Computed values

compound & case & functional & remark & log10 of the reaction probability per collision from the gas (300 °C, if the layer doesn't block it) \\
\hline
reaction Ru(PhEt)(chd)* → Ru(chd)* + PhEt* on Ru(0001) precovered with 5.0 H per nm² & 1.59 nm² cell, PhEt: ethylbenzene, chd: 1,3-cyclohexadiene & harmonic transition-state theory on rev-vdW-DF2 & this method missed its lab check on clean surfaces' barriers; the search may have missed a lower arrangement of the layer; the path may rise further; any barrier to entering the layer is left out; only an estimate, as no saddle converged; may be too fast, as any rise to the separated fragments isn't counted & 0.0 \\
the reaction NH3* → NH2* + H* on Mo(110) precovered with 3.6 Br per nm² & 1.12 nm² cell & harmonic transition-state theory on optB88-vdW//rev-vdW-DF2 & the same calculation in rev-vdW-DF2 missed its lab check on clean surfaces' barriers; any barrier to entering the layer is left out & -0.1 \\